Simulation summary

Q: What does hybrid DFT (HSE06) give for an iron-on-hafnium substitution (FeHf) in monoclinic hafnium oxide [P21/c] (charge -2, spin 2, about C1 symmetry, nucleus: O with 3 Hf at 2.08 to 2.19 Å and 1 Fe at 2.31 Å, 2.31 Å from the atom with the most spin)?
A: The smallest-magnitude principal value of the ¹⁷O hyperfine tensor is -4.69 MHz, the principal component of A(¹⁷O) with the second-largest magnitude is -5.05 MHz, the largest-magnitude principal value of the ¹⁷O hyperfine tensor is -9.93 MHz and the core spin-polarisation contribution to A_iso(¹⁷O) is 0.78 MHz.

Q: What does hybrid DFT (HSE06) give for a carbon-on-oxygen substitution (CO) in monoclinic zirconia [P21/c] (charge +3, spin 1/2, on the O site with 3 Zr at a mean 2.09 Å, about C1 symmetry, nucleus: O with 1 C at 1.39 Å and 3 Zr at 2.21 to 2.65 Å, 1.39 Å from the atom with the most spin)?
A: The smallest-magnitude principal value of the ¹⁷O hyperfine tensor is 2.82 MHz, the principal component of A(¹⁷O) with the second-largest magnitude is 6.28 MHz, the largest-magnitude principal value of the ¹⁷O hyperfine tensor is -40.6 MHz and the core spin-polarisation contribution to A_iso(¹⁷O) is 10.9 MHz.

Task: estimate the hybrid DFT (HSE06) result for B on Si's site next to C on O's site in α-quartz SiO2 [P3221] (charge 0, spin 1/2, about C1 symmetry, nucleus: O with 2 Si at 1.61 to 1.63 Å, 2.93 Å from the atom with the most spin).
Answer: smallest-magnitude principal value of the ¹⁷O hyperfine tensor -8.41 MHz, principal component of A(¹⁷O) with the second-largest magnitude -8.60 MHz, largest-magnitude principal value of the ¹⁷O hyperfine tensor -13.6 MHz and core spin-polarisation contribution to A_iso(¹⁷O) 1.00 MHz

Task: estimate the hybrid DFT (HSE06) result for a vacancy of Al next to a vacancy of O in θ-Al2O3 [C2/m] (charge +1, spin 1, on the Al site with 4 O at a mean 1.77 Å and the O site with 3 Al at a mean 1.83 Å, about C1 symmetry, nucleus: O with 4 Al at 1.80 to 2.03 Å, 2.63 Å from the atom with the most spin).
Answer: smallest-magnitude principal value of the ¹⁷O hyperfine tensor -0.61 MHz, principal component of A(¹⁷O) with the second-largest magnitude -0.63 MHz, largest-magnitude principal value of the ¹⁷O hyperfine tensor -8.84 MHz and core spin-polarisation contribution to A_iso(¹⁷O) 2.08 MHz

Task: estimate the hybrid DFT (HSE06) result for a vacancy of Sr in tetragonal SrTiO3 [I4/mcm] (charge -1, spin 1/2, about C1 symmetry, nucleus: O with 2 Ti at 1.88 to 2.07 Å and 2 Sr at 2.65 to 2.71 Å, 2.74 Å from the atom with the most spin, mean of 2 alike) (remark: this charge is never the stable one; some of the distortion may be the host's own).
Answer: smallest-magnitude principal value of the ¹⁷O hyperfine tensor 0.90 MHz, principal component of A(¹⁷O) with the second-largest magnitude 1.00 MHz, largest-magnitude principal value of the ¹⁷O hyperfine tensor -14.1 MHz and core spin-polarisation contribution to A_iso(¹⁷O) 4.26 MHz

Task: estimate the hybrid DFT (HSE06) result for a zinc monovacancy adjacent to a copper-on-zinc substitution (VZn–CuZn) in ZnO (zinc oxide) (charge -1, spin 1, about Cs symmetry, nucleus: O with 1 Cu at 1.82 Å and 2 Zn at 1.94 Å, 1.82 Å from the atom with the most spin).
Answer: smallest-magnitude principal value of the ¹⁷O hyperfine tensor 6.27 MHz, principal component of A(¹⁷O) with the second-largest magnitude 15.7 MHz, largest-magnitude principal value of the ¹⁷O hyperfine tensor -76.1 MHz and core spin-polarisation contribution to A_iso(¹⁷O) 29.4 MHz

Task: estimate the hybrid DFT (HSE06) result for an oxygen divacancy (VO–VO) in zircon-type hafnium silicate (charge -1, spin 1/2, about C1 symmetry, nucleus: O with 1 Si at 1.70 Å and 2 Hf at 2.08 to 2.22 Å, 4.08 Å from the atom with the most spin) (remark: this charge is never the stable one).
Answer: smallest-magnitude principal value of the ¹⁷O hyperfine tensor -13.3 MHz, principal component of A(¹⁷O) with the second-largest magnitude -13.7 MHz, largest-magnitude principal value of the ¹⁷O hyperfine tensor -19.3 MHz and core spin-polarisation contribution to A_iso(¹⁷O) 1.09 MHz

Q: What does hybrid DFT (HSE06) give for an oxygen monovacancy (VO) in bixbyite yttrium oxide (charge +1, spin 1/2, about C1 symmetry, nucleus: O with 4 Y at 2.21 to 2.37 Å, 2.21 Å from the atom with the most spin)?
A: The smallest-magnitude principal value of the ¹⁷O hyperfine tensor is -8.05 MHz, the principal component of A(¹⁷O) with the second-largest magnitude is -8.49 MHz, the largest-magnitude principal value of the ¹⁷O hyperfine tensor is -17.4 MHz and the core spin-polarisation contribution to A_iso(¹⁷O) is 2.19 MHz.